DFT results

Formula, Symmetry, System, Method, Remark, Result
amorphous InGaZnO_x (In/Ga/Zn molar ratio 1/4/1), -, "Ga atom (bonded to 4 O; 2.94 Å from the defect) at an O vacancy holding two H (charge 0; as two H on metals; the missing O was bonded to 1 In, 1 Ga and 2 Zn; nearest metals Zn at 1.9 Å, Zn at 2.0 Å, In at 2.2 Å, Ga at 2.3 Å and Ga at 3.6 Å)", LAK on r²SCAN geometries, "such values missed their lab check; a learned potential made the glass; includes a lasting rearrangement of the glass; the sign means little, as η is near 1", nuclear quadrupole coupling constant C_Q of ⁷¹Ga -19.3 MHz
beta-Ga2O3, C2/m, "interstitial Al, charge +3, no free-carrier scattering, 1e20 defects/cm³, axes b < c < a", PBEsol (partly with r²SCAN force constants) + T-matrix and Boltzmann transport, the same calculation in r2SCAN missed its lab check on dopants that give free carriers; the defect's scattering is probably a little low, lattice thermal conductivity along the a axis at 300 K 9.01 W m-1 K-1; κL along b at 300 K 13.5 W m-1 K-1; lattice thermal conductivity perpendicular to the ab plane at 300 K 11.6 W m-1 K-1
Cu (copper), Fm-3m, "atomic Br adsorbate on the (111)-oriented surface, unreconstructed, with the A step (close-packed, with a square microfacet), on the vicinal (557) surface with terraces 12.4 Å wide, one Br per 7.6 Å of step, with Br at the step, in an fcc hollow, bonded to 1 Cu of the step's edge and 2 Cu of the terrace", GGA-PBEsol, -, "height relative to the unrelaxed step edge 1.95 Å; signed horizontal distance from the ideal, unrelaxed step edge (downhill positive) -1.29 Å; d_min(Br-Cu) 2.42 Å"
V_O near the HfO2/InP(001) interface (In-terminated InP), -, "3.3 Å into the amorphous HfO2 from interface 1, the upper cation-terminated (001) face of InP against HfO2, at a site bonded to 4 Hf", HSE, one site in one model, "total spin moment in charge state +1 1 Bohr magnetons; d_min(Hf–Hf) across the vacancy, q = +1 3.38 Å; max. Hirshfeld spin per atom (Hf, q = +1) 0.37 Bohr magnetons"